crystal & space group & case & method & remark & result \\
\hline
NbHfCN & No. 160 & - & RPBE & - & DOS near EF (about ±0.4 eV) 0.332 states/eV per atom \\
TiSe & No. 62 & - & LDA & doubtful: the average over energy may be far from the value at the Fermi level itself, and can even change the other way & DOS near EF (about ±0.4 eV) 0.616 states/eV per atom \\
AlGaNAs & Pmm2 & - & SCAN & - & DOS near EF (about ±0.4 eV) 0.128 states/eV per atom \\
C15 Pt₂Sr & - & - & PBEsol & doubtful & DOS near EF (about ±0.4 eV) 0.559 states/eV per atom \\
PbSnSi₂CGe₃ & No. 25 & superlattice period 1 + 1 & LDA & - & DOS near EF (about ±0.4 eV) 0.314 states/eV per atom \\
Nb₂Ta₂CN₂ & No. 25 & superlattice period 2 + 2 & PBEsol & doubtful: the k-mesh, or the interpolation on it, may be too coarse & DOS near EF (about ±0.4 eV) 0.415 states/eV per atom \\
RuCr₂NbC₂ & No. 99 & - & LDA & - & DOS near EF (about ±0.4 eV) 0.769 states/eV per atom; spin polarisation of the electronic states near the Fermi level -6.52 %; largest atomic spin magnetic moment 0.376 μB \\
NbVAsP & No. 44 & - & PBE & - & DOS near EF (about ±0.4 eV) 0.419 states/eV per atom \\
TaInSeS & Pmc21 & 2 + 2 superlattice & PBEsol & - & DOS near EF (about ±0.4 eV) 0.362 states/eV per atom \\
CuPt-ordered In₂AsSb & - & - & revTPSS & - & DOS near EF (about ±0.4 eV) 0.067 states/eV per atom \\
MoHfCN & No. 156 & superlattice period 3 + 3 & PBE & - & DOS near EF (about ±0.4 eV) 0.588 states/eV per atom \\
MoWHf₂Si₄ & No. 25 & - & LDA & - & DOS near EF (about ±0.4 eV) 0.465 states/eV per atom \\